Calculated properties

| compound | space group | system | lab value | theory | remark | result |
|---|---|---|---|---|---|---|
| Sr4GeSn | R-3m | - | - | DFT (LDA) | doubtful: the gap is so narrow that the bands may be inverted | electron band mass 0.52 m_0 |
| K2InLiTeSe | I212121 | with the lattice vectors of K2NaLiTeSe | - | r2SCAN+D4 | - | near-Fermi-level density of states (DOS, window half-width ≈ 0.4 eV) 0.155 states/eV per atom |
| LuSc5N6 | P-3m1 | - | - | DFT (PBEsol) | - | c33 428.1 GPa; c44 160.9 GPa; isotropic Poisson ratio (VRH) 0.190; longitudinal acoustic velocity (polycrystalline average) 8.511 km s⁻¹; polycrystalline shear wave velocity 5.267 km s⁻¹; Debye temperature ΘD from the average sound velocity 767.4 K |
| h-BN-type MgO | - | - | MgO (Fm-3m): electron mobility 10 cm²/(V s); MgO (rocksalt, Fm-3m): electron mobility 10 cm²/(V s) (300 K, Hall mobility) | PBEsol on HSE06 bands + SOC | - | orientation-averaged electron mobility at 300 K 261.2 cm²/(V s); electron mobility perpendicular to the c axis at 300 K 275.7 cm²/(V s); c-axis electron mobility at 300 K 232.2 cm²/(V s); mean mobility of electrons parallel to the strained plane at T = 300 K 253.9 cm²/(V s); electron drift mobility at 300 K, perpendicular to the strain plane 275.7 cm²/(V s) |
| AlInSe2 | P4/mmm | - | - | hybrid DFT (HSE06) | - | near-Fermi-level density of states (DOS, window half-width ≈ 0.4 eV) 0.363 states/eV per atom; Γ-point frequency of the computational cell's topmost phonon branch 172.7 cm^-1; energy of mixing ΔE_mix (reference states: InSe and AlSe, both in space group Fm-3m) 52.25 meV atom⁻¹ |
| TiSe3 | P21/m | - | - | r2SCAN+D3(BJ) | - | theoretical density 5.480 g cm⁻³; mean nearest-neighbour (NN) spacing 2.452 angstrom; lattice parameter a 5.311 angstrom; lattice parameter b 3.546 angstrom; lattice parameter c 9.246 angstrom; β angle of the conventional unit cell 97.69 deg |
| BaSrTe2 | P4/mmm | pressure: 3 GPa | - | DFT (PBEsol) | - | mean atomic volume 36.3 Å³ per atom |
| Mo3W3Pt2 | C2 | - | - | DFT (r2SCAN) | - | Mo–neighbour distance averaged over the 12 closest atoms 2.825 angstrom; W–neighbour distance averaged over the 12 closest atoms 2.826 angstrom |
| MoCdInF6 | P312 | - | - | vdW-DF-cx | - | ΔHf -2.15 eV per atom |
| ZrMo2O8 | C2/c | -1.5% uniaxial strain along [001] | - | r2SCAN+rVV10 | - | energy difference ΔE with respect to the unstrained lattice 1.467 meV atom⁻¹; uniaxial stress (tension positive) -2.446 GPa |
| Hg2SiTe4 | I-42m | - | - | DFT (LDA) | without LO-TO splitting | highest-frequency Γ mode without LO–TO splitting 354 cm^-1 |
| PdAlO2 | P63/mmc | with the lattice vectors of PdGaO2 | - | DFT (PBEsol) | - | computed electronic band gap 0.00 eV |
| LiSb3O4Cl2 | Amm2 | - | - | hybrid DFT (HSE06) | - | softest optical mode frequency at q = 0 (negative if unstable) 75.71 cm^-1 |
| Zr2S3Se | P-3m1 | - | - | MACE-MPA-0+D3(BJ) (machine-learned potential) | - | softest optical mode frequency at q = 0 (negative if unstable) 55.13 cm^-1 |
| Zr2SnSe6 | P-3m1 | - | - | r2SCAN+D3(BJ) | - | softest optical mode frequency at q = 0 (negative if unstable) 19.40 cm^-1 |
| TaZr2MoP4 | Pmm2 | - | - | DFT (PBEsol) | - | B0 175 GPa |
| Co2NbSi3 | P-4m2 | - | - | DFT (r2SCAN) | - | near-Fermi-level density of states (DOS, window half-width ≈ 0.2 eV) 0.427 states/eV per atom |
| Ba2Al2O5 | C2/m | - | - | EV93 | doubtful | directional harmonic mean hole mass ⟨1/mh*⟩⁻¹ 3.052 m_0 |
| VMoSi3Ge | Cm | biaxial ε∥ = +3%, (100) plane | - | DFT (PBEsol) | - | near-Fermi-level density of states (DOS, window half-width ≈ 0.2 eV) 0.373 states/eV per atom; energy difference ΔE with respect to the unstrained lattice 29.12 meV atom⁻¹; average in-plane stress (σxx + σyy)/2 (tensile > 0) 11.09 GPa |
| Hg5SSe4 | R3m | - | - | hybrid DFT (HSE06) | - | mean atomic volume 28.8 Å³ per atom |
| ZrTiCSe | R3m | - | - | DFT (PBEsol) | - | softest optical mode frequency at q = 0 (negative if unstable) 190.4 cm^-1 |
| MgZnS2 | Pna21 | +0.5% biaxial strain in the (001) plane | - | r2SCAN+D4 | - | energy difference ΔE with respect to the unstrained lattice 0.408 meV atom⁻¹; average in-plane stress (σxx + σyy)/2 (tensile > 0) 0.621 GPa |
| CaPt3Al2 | P6/mmm | - | - | DFT (LDA) | - | ΔHf -1.06 eV per atom |
| BeOsSi | I4mm | - | - | MACE-MPA-0 (machine-learned potential) | - | c44 172.4 GPa; isotropic Poisson ratio (VRH) 0.261; longitudinal acoustic velocity (polycrystalline average) 6.611 km s⁻¹; polycrystalline shear wave velocity 3.761 km s⁻¹; Debye temperature ΘD from the average sound velocity 554.0 K |
| TiNbSe4 | P2/m | - | - | DFT (LDA) | doubtful: it includes the strain energy of another functional's geometry | ΔHf -0.98 eV per atom |
| ZrPdNiAl | F-43m | - | - | SevenNet-0 (machine-learned potential) | without LO-TO splitting | highest-frequency Γ mode without LO–TO splitting 240 cm^-1 |
| Re3Si | Pm-3n | - | - | hybrid DFT (HSE06) | - | computed electronic band gap 0.00 eV |
| Ge4AsP3 | I4mm | at 9 GPa | - | hybrid DFT (HSE06) | - | near-Fermi-level density of states (DOS, window half-width ≈ 0.2 eV) 0.199 states/eV per atom |
| WNbRuCu | P2/m | - | - | MACE-MPA-0 (machine-learned potential) | - | softest optical mode frequency at q = 0 (negative if unstable) 51.64 cm^-1 |
| Mg2NiPd | Fm-3m | with the lattice vectors of Mg2NiCu | - | hybrid DFT (HSE06) | - | magnetic moment 0.11 μB per atom |
| Nb5Sn | Cmmm | - | - | DFT (PBEsol) | - | ΔHf -0.12 eV per atom |
| Ba2CaWO6 | C2/m | uniaxial strain ε = -1% along [001] | - | DFT (PBEsol) | - | low-frequency dielectric constant 28.0 |